Calculated properties

NiMgCaH$_4$ (P2$_1$3) by r2SCAN -> gap slope with pressure 19.1 meV/GPa, computed gap slope with log volume -0.97 eV, computed least direct gap slope with log volume -1.06 eV, hydrostatic bulk modulus 50.8 GPa
C$_6$H$_{16}$Cu$_2$N$_2$O$_{12}$ (P-1) by r²SCAN+rVV10 -> elastic constant (C44) 13.1 GPa, elastic constant (C55) 24.7 GPa, elastic constant (C66) 11.2 GPa, elastic constant (C14) 2.6 GPa, elastic constant (C15) -12.5 GPa, elastic constant (C16) 0.5 GPa